PBEsol ΔSCF on HSE06 geometries gives a Ge atom (bonded to 4 Si at 2.39 to 2.42 Å; 3.8 Å from the defect's centre; 6.2 Å into the Si0.75Ge0.25 from the other interface) at a Ge vacancy (charge -1; spin moment 1 μB; 7.6 Å into the Si0.75Ge0.25 from the interface) in a stack of fully strained Si$_{0.75}$Ge$_{0.25}$ epilayer on (001)-oriented silicon (remark: atoms' shifts narrowly missed their lab check; one small model of the interface; the mean of any spin-split line) a ΔE$_{B}$(Ge 2p) with respect to the mean E$_{B}$ inside the Si$_{0.75}$Ge$_{0.25}$ without the defect of -0.29 eV.
PBEsol ΔSCF on HSE06 geometries gives a Ge atom (bonded to 3 Si at 2.36 to 2.37 Å and 1 Ge at 2.43 Å; 4.5 Å from the defect's centre; 7.7 Å into the Si0.75Ge0.25 from the other interface) at interstitial H (charge -1; 8.9 Å into the Si0.75Ge0.25 from the interface) in a stack of SiO$_{2}$/Si$_{0.75}$Ge$_{0.25}$(001) stack with the Si$_{0.75}$Ge$_{0.25}$ coherently strained to silicon (remark: atoms' shifts narrowly missed their lab check; one small model of the interface; the alloy is an ordered stand-in) a ΔE$_{B}$(Ge 2p) relative to the same atom in the defect-free system of -0.23 eV, an initial-state contribution to the Ge 2p core-level shift relative to the same atom without the defect of -0.22 eV and a screening part of the defect-induced Ge 2p core-level shift (same atom, with vs. without the defect) of -0.01 eV.
PBEsol ΔSCF on HSE06 geometries predicts that a Ge atom (bonded to 1 F at 1.77 Å, 1 O at 1.89 Å and 2 Ge at 2.45 to 2.54 Å; bonded to the added F; 0.1 Å into the amorphous Al2O3 from the interface) at a Ge dangling bond (backed by three Ge) with added F (charge 0; 0.4 Å into the amorphous Al2O3 from the interface) in a stack of (001)Ge/Al$_{2}$O$_{3}$ structure (remark: atoms' shifts narrowly missed their lab check; one small model of the interface; the defect has rebonded away from its first site) has a ΔE$_{B}$(Ge 2p) relative to the same atom in the defect-free system of 0.63 eV, an initial-state contribution to the Ge 2p core-level shift relative to the same atom without the defect of 0.40 eV and a screening part of the defect-induced Ge 2p core-level shift (same atom, with vs. without the defect) of 0.23 eV.
r²SCAN ΔSCF on HSE06 geometries predicts that a Ge atom (bonded to 4 O at 1.72 to 1.89 Å; 2.3 Å from the defect's centre; 2.2 Å into the amorphous GeO2 from the interface) at interstitial H (charge +1; 0.1 Å into the amorphous GeO2 from the interface) in a stack of GeO2 on Ge(001) (remark: atoms' shifts narrowly missed their lab check; one small model of the interface; a final state kept from drawing electrons into an empty level) has a ΔE$_{B}$(Ge 2p) relative to the same atom in the defect-free system of 0.92 eV.
PBEsol ΔSCF on HSE06 geometries gives a Ge atom (bonded to 2 Si at 2.40 to 2.65 Å and 2 Ge at 2.45 to 2.51 Å; 2.1 Å from the defect's centre; 4.6 Å into the Si0.5Ge0.5 from the interface) at a Ge vacancy (charge -2; 3.5 Å into the Si0.5Ge0.5 from the interface) in a stack of fully strained Si$_{0.5}$Ge$_{0.5}$ epilayer on (001)-oriented silicon (remark: atoms' shifts narrowly missed their lab check; one small model of the interface) a ΔE$_{B}$(Ge 2p) with respect to the mean E$_{B}$ inside the Si$_{0.5}$Ge$_{0.5}$ without the defect of -0.74 eV, a Ge 2p binding energy shift due to initial-state effects, relative to the line averaged over the Si$_{0.5}$Ge$_{0.5}$ interior before the defect is introduced of -0.64 eV and a ΔE$_{B}$(Ge 2p), final-state component, referred to the average line inside the Si$_{0.5}$Ge$_{0.5}$ in the defect-free structure of -0.10 eV.
PBEsol ΔSCF on r²SCAN geometries predicts that Ga on Si's site next to P on Ge's site in zinc-blende SiGe (space group F-43m) (an ordered alloy, charge 0, atom: Ge with 3 Si at 2.38 to 2.40 Å and 1 Ga at 2.42 Å, 2.4 Å from the defect) (remark: such values missed their lab check; one k-point can split like atoms by about 0.3 eV) has a Ge 2p BE shift vs. pristine crystal of -0.29 eV.
PBEsol ΔSCF on r²SCAN geometries gives the cadmium-germanium pair ($\mathrm{Cd_{Ga}}$–$\mathrm{Ge_{Ga}}$) in wurtzite gallium nitride (space group P6$_{3}$mc) (charge 0, atom: Ge with 4 N at 1.83 to 1.90 Å, part of the defect) (remark: such values missed their lab check) a Ge 2p core-level binding energy shift relative to substitutional Ge on the Ga site in charge state +1 of -0.51 eV.
HSE06 ΔSCF on r²SCAN geometries predicts that the aluminum-antimony pair ($\mathrm{Al_{Ge}}$–$\mathrm{Sb_{Ge}}$) in α-germanium (at the measured lattice, charge 0, atom: Ge with 1 Al at 2.43 Å and 3 Ge at 2.44 Å, 2.4 Å from the defect) (remark: such values missed their lab check; one k-point can split like atoms by about 0.3 eV) has a Ge 2p BE shift vs. pristine crystal of -0.39 eV.
HSE06 ΔSCF on r²SCAN geometries predicts that the aluminum-germanium pair ($\mathrm{Al_{La}}$–$\mathrm{Ge_{La}}$) in hexagonal lanthanum oxide (space group P$\bar{3}$m1) (charge -1, atom: Ge with 3 O at 1.94 to 1.98 Å, part of the defect) (remark: such values missed their lab check) has a Ge 2p core-level binding energy shift relative to substitutional Ge on the La site in charge state +1 of -1.48 eV.